Computed values

DFT-PBEsol run on Ga₂Sr₃As₄ in C2/c, under biaxial strain of -1.6% in the (100) plane finished: volume per atom = 26.0 Å³/atom